CuI adsorbate on Al/Cu-terminated θ-phase CuAl₂(101) by rev-vdW-DF2 (remark: this method missed its lab check on binding energies) => adsorption Gibbs free energy ΔG_ads(T, p) at T = 200 °C and p = 10 Pa, harmonic approximation -2.08 eV, adsorption Gibbs free energy ΔG_ads(T, p) at T = 300 °C and p = 10 Pa, harmonic approximation -1.84 eV, adsorption Gibbs free energy ΔG_ads(T, p) at T = 400 °C and p = 10 Pa, harmonic approximation -1.61 eV
AlH(CH₃)₂ adsorbed on the Al/Ru-terminated RuAl(110) surface by r²SCAN+rVV10//rev-vdW-DF2 (remark: the same calculation in rev-vdW-DF2 missed its lab check on binding energies; some starts fell apart, so it may be short-lived; the slab's lower magnetic state isn't used) => adsorption Gibbs free energy ΔG_ads(T, p) at T = 200 °C and p = 10 Pa, harmonic approximation -1.84 eV, adsorption Gibbs free energy ΔG_ads(T, p) at T = 300 °C and p = 10 Pa, harmonic approximation -1.58 eV, adsorption Gibbs free energy ΔG_ads(T, p) at T = 400 °C and p = 10 Pa, harmonic approximation -1.31 eV
cyclo[C(CH₃)CH₂CH₂CH₂CH] on D0₂₃ ZrAl₃(110) with Al termination by rev-vdW-DF2 (remark: this method missed its lab check on binding energies) => adsorption Gibbs free energy ΔG_ads(T, p) at T = 200 °C and p = 10 Pa, harmonic approximation 0.46 eV, adsorption Gibbs free energy ΔG_ads(T, p) at T = 300 °C and p = 10 Pa, harmonic approximation 0.74 eV, adsorption Gibbs free energy ΔG_ads(T, p) at T = 400 °C and p = 10 Pa, harmonic approximation 1.01 eV
Ti(CH₃)Cl₃ adsorbed on the Si/Ti-terminated Ti₅Si₃(0001) surface by r²SCAN+rVV10//rev-vdW-DF2 (remark: the same calculation in rev-vdW-DF2 missed its lab check on binding energies; run without spin, with rev-vdW-DF2's change with spin added; the program warned about an electronic state; some starts fell apart, so it may be short-lived) => adsorption Gibbs free energy ΔG_ads(T, p) at T = 200 °C and p = 10 Pa, harmonic approximation -1.55 eV, adsorption Gibbs free energy ΔG_ads(T, p) at T = 300 °C and p = 10 Pa, harmonic approximation -1.26 eV, adsorption Gibbs free energy ΔG_ads(T, p) at T = 400 °C and p = 10 Pa, harmonic approximation -0.98 eV
AlCpCl2 adsorbed on Al/Cu-terminated η2-CuAl(001) (axes b < c < a) by RPBE//rev-vdW-DF2 (remark: the same calculation in rev-vdW-DF2 missed its lab check on binding energies) => adsorption Gibbs free energy ΔG_ads(T, p) at T = 200 °C and p = 10 Pa, harmonic approximation 0.36 eV, adsorption Gibbs free energy ΔG_ads(T, p) at T = 300 °C and p = 10 Pa, harmonic approximation 0.63 eV, adsorption Gibbs free energy ΔG_ads(T, p) at T = 400 °C and p = 10 Pa, harmonic approximation 0.90 eV
C2H4 adsorbed on Si-terminated HfSi(210) (axes b < c < a) by optB88-vdW//rev-vdW-DF2 (remark: the same calculation in rev-vdW-DF2 missed its lab check on binding energies) => adsorption Gibbs free energy ΔG_ads(T, p) at T = 200 °C and p = 10 Pa, harmonic approximation 0.26 eV, adsorption Gibbs free energy ΔG_ads(T, p) at T = 300 °C and p = 10 Pa, harmonic approximation 0.48 eV, adsorption Gibbs free energy ΔG_ads(T, p) at T = 400 °C and p = 10 Pa, harmonic approximation 0.70 eV
Ni(Me-amd)2 adsorbed on Al-terminated Ni2Al3(10-11), Me-amd: N,N'-dimethylacetamidinate by rev-vdW-DF2 (remark: this method missed its lab check on binding energies; some starts fell apart, so it may be short-lived) => adsorption Gibbs free energy ΔG_ads(T, p) at T = 200 °C and p = 10 Pa, harmonic approximation -3.66 eV, adsorption Gibbs free energy ΔG_ads(T, p) at T = 300 °C and p = 10 Pa, harmonic approximation -3.30 eV, adsorption Gibbs free energy ΔG_ads(T, p) at T = 400 °C and p = 10 Pa, harmonic approximation -2.95 eV
Rh(CO)₂(acac) adsorbed on the (100) facet of Rh, acac: acetylacetonate by rev-vdW-DF2 (remark: this method missed its lab check on binding energies) => adsorption Gibbs free energy ΔG_ads(T, p) at T = 200 °C and p = 10 Pa, harmonic approximation -2.58 eV, adsorption Gibbs free energy ΔG_ads(T, p) at T = 300 °C and p = 10 Pa, harmonic approximation -2.25 eV, adsorption Gibbs free energy ΔG_ads(T, p) at T = 400 °C and p = 10 Pa, harmonic approximation -1.93 eV